DFT results

r²SCAN predicts that tetragonal InPt6Mg (space group P4/mmm) has an interband contribution to ε2 at 0.5 eV of 49, an interband contribution to ε2 at 0.75 eV of 36, an interband contribution to ε2 at 1 eV of 32, an interband contribution to ε2 at 1.25 eV of 30, an interband contribution to ε2 at 1.5 eV of 32 and an interband contribution to ε2 at 2 eV of 33. r²SCAN predicts that monoclinic Sn2Ga2In7 (space group C2/m) has an interband contribution to ε2 at 3 eV of 5.7 and an interband contribution to ε2 at 5 eV of 1.3. r²SCAN gives tetragonal Au3ScLa2Ge4 (space group P-4m2) an interband contribution to ε2 at 3 eV of 17 and an interband contribution to ε2 at 5 eV of 6.8. r²SCAN predicts that hexagonal PbCuHo (space group P6_3mc) has an interband contribution to ε2 at 0.5 eV of 2.2, an interband contribution to ε2 at 0.75 eV of 4.0, an interband contribution to ε2 at 1 eV of 20, an interband contribution to ε2 at 1.25 eV of 17, an interband contribution to ε2 at 1.5 eV of 17 and an interband contribution to ε2 at 2 eV of 35. r²SCAN predicts that orthorhombic Zn3Sr (space group Pmmn) has an interband contribution to ε2 at 3 eV of 6.9 and an interband contribution to ε2 at 5 eV of 3.9. r²SCAN predicts that tetragonal AlCuOSe (space group P4/nmm) has an interband contribution to ε2 at 3 eV of 9.7 and an interband contribution to ε2 at 5 eV of 6.3. r²SCAN gives orthorhombic In3Au4Ge (space group Pmm2) an interband contribution to ε2 at 0.5 eV of 159, an interband contribution to ε2 at 0.75 eV of 92, an interband contribution to ε2 at 1 eV of 59, an interband contribution to ε2 at 1.25 eV of 51, an interband contribution to ε2 at 1.5 eV of 37 and an interband contribution to ε2 at 2 eV of 22. r²SCAN gives CrTiN (space group P4/nmm) an interband contribution to ε2 at 3 eV of 13 and an interband contribution to ε2 at 5 eV of 10. r²SCAN predicts that trigonal Zn3CuPd2 (space group P-3m1) has an interband contribution to ε2 at 0.5 eV of 120, an interband contribution to ε2 at 0.75 eV of 31, an interband contribution to ε2 at 1 eV of 12, an interband contribution to ε2 at 1.25 eV of 5.1, an interband contribution to ε2 at 1.5 eV of 2.8 and an interband contribution to ε2 at 2 eV of 2.9. r²SCAN gives Y4MgAg3 (space group Pmmm) an interband contribution to ε2 at 0.5 eV of 75, an interband contribution to ε2 at 0.75 eV of 48, an interband contribution to ε2 at 1 eV of 30, an interband contribution to ε2 at 1.25 eV of 15, an interband contribution to ε2 at 1.5 eV of 11 and an interband contribution to ε2 at 2 eV of 10. r²SCAN gives Ba2Pt4AgSn3 (space group P-4m2) an interband contribution to ε2 at 0.5 eV of 65, an interband contribution to ε2 at 0.75 eV of 38, an interband contribution to ε2 at 1 eV of 27, an interband contribution to ε2 at 1.25 eV of 18, an interband contribution to ε2 at 1.5 eV of 15 and an interband contribution to ε2 at 2 eV of 14. r²SCAN predicts that hexagonal NiHf2P2 (space group P6_3/mmc) has an interband contribution to ε2 at 0.5 eV of 37, an interband contribution to ε2 at 0.75 eV of 43, an interband contribution to ε2 at 1 eV of 38, an interband contribution to ε2 at 1.25 eV of 31, an interband contribution to ε2 at 1.5 eV of 26 and an interband contribution to ε2 at 2 eV of 20. r²SCAN gives orthorhombic RhZr2 (space group Pnma) an interband contribution to ε2 at 0.5 eV of 55, an interband contribution to ε2 at 0.75 eV of 40, an interband contribution to ε2 at 1 eV of 36, an interband contribution to ε2 at 1.25 eV of 33, an interband contribution to ε2 at 1.5 eV of 27 and an interband contribution to ε2 at 2 eV of 19. r²SCAN predicts that orthorhombic IrRu3O8 (space group Immm) has an interband contribution to ε2 at 3 eV of 5.1 and an interband contribution to ε2 at 5 eV of 5.3. r²SCAN gives rhombohedral Ni2Co3 (space group R-3m) an interband contribution to ε2 at 3 eV of 16 and an interband contribution to ε2 at 5 eV of 4.1. r²SCAN gives monoclinic WAs2 (space group C2/m) an interband contribution to ε2 at 3 eV of 18 and an interband contribution to ε2 at 5 eV of 20. r²SCAN gives orthorhombic IrCuCa2N2 (space group Pmmm) an interband contribution to ε2 at 3 eV of 8.0 and an interband contribution to ε2 at 5 eV of 3.6. r²SCAN gives tetragonal Ag2SrSi2 (space group I4/mmm) an interband contribution to ε2 at 3 eV of 11 and an interband contribution to ε2 at 5 eV of 6.9. r²SCAN predicts that trigonal Cu2MgLaGe2 (space group P-3m1) has an interband contribution to ε2 at 3 eV of 14 and an interband contribution to ε2 at 5 eV of 10. r²SCAN predicts that monoclinic Co4Si5 (space group P2_1/m) has an interband contribution to ε2 at 3 eV of 15 and an interband contribution to ε2 at 5 eV of 15. r²SCAN predicts that hexagonal Zn6ScY2 (space group P6/mmm) has an interband contribution to ε2 at 3 eV of 6.7 and an interband contribution to ε2 at 5 eV of 9.4. r2SCAN+rVV10 gives tetragonal YLa2Te4 (space group I-42d) an interband contribution to ε2 at 3 eV of 11 and an interband contribution to ε2 at 5 eV of 9.5. r²SCAN gives DyS (space group Fm-3m) an interband contribution to ε2 at 0.5 eV of 4.7, an interband contribution to ε2 at 0.75 eV of 2.0, an interband contribution to ε2 at 1 eV of 1.3, an interband contribution to ε2 at 1.25 eV of 1.3, an interband contribution to ε2 at 1.5 eV of 1.1 and an interband contribution to ε2 at 2 eV of 1.0. r²SCAN gives tetragonal AgRh2Gd3 (space group P4/mmm) an interband contribution to ε2 at 3 eV of 11 and an interband contribution to ε2 at 5 eV of 8.0. r2SCAN+rVV10 gives monoclinic ordered Sr0.5Ca0.5YTe2 (space group P2/m) an interband contribution to ε2 at 0.5 eV of 0.46, an interband contribution to ε2 at 0.75 eV of 0.66, an interband contribution to ε2 at 1 eV of 7.6, an interband contribution to ε2 at 1.25 eV of 2.8, an interband contribution to ε2 at 1.5 eV of 1.8 and an interband contribution to ε2 at 2 eV of 1.6. r²SCAN gives La3OS2 (space group P-3m1) an interband contribution to ε2 at 3 eV of 2.7 and an interband contribution to ε2 at 5 eV of 2.4. r²SCAN gives LaAu11Zn (space group C2/m) an interband contribution to ε2 at 3 eV of 9.2 and an interband contribution to ε2 at 5 eV of 5.7. r²SCAN predicts that tetragonal Ni2Fe (space group I4_1/amd) has an interband contribution to ε2 at 3 eV of 16 and an interband contribution to ε2 at 5 eV of 4.8. r²SCAN gives beta-ZnPd (space group P4/mmm) an interband contribution to ε2 at 0.5 eV of 13, an interband contribution to ε2 at 0.75 eV of 11, an interband contribution to ε2 at 1 eV of 13, an interband contribution to ε2 at 1.25 eV of 12, an interband contribution to ε2 at 1.5 eV of 10 and an interband contribution to ε2 at 2 eV of 9.4. r2SCAN+rVV10 predicts that orthorhombic Bi3GaAu (space group Ima2) has an interband contribution to ε2 at 3 eV of 13 and an interband contribution to ε2 at 5 eV of 4.9. r2SCAN+U predicts that orthorhombic RhNiO4 (space group Cmmm) has an interband contribution to ε2 at 0.5 eV of 18, an interband contribution to ε2 at 0.75 eV of 21, an interband contribution to ε2 at 1 eV of 24, an interband contribution to ε2 at 1.25 eV of 21, an interband contribution to ε2 at 1.5 eV of 18 and an interband contribution to ε2 at 2 eV of 10. r²SCAN predicts that PdAg2Ga8 (space group C2/m) has an interband contribution to ε2 at 0.5 eV of 110, an interband contribution to ε2 at 0.75 eV of 79, an interband contribution to ε2 at 1 eV of 56, an interband contribution to ε2 at 1.25 eV of 50, an interband contribution to ε2 at 1.5 eV of 46 and an interband contribution to ε2 at 2 eV of 32.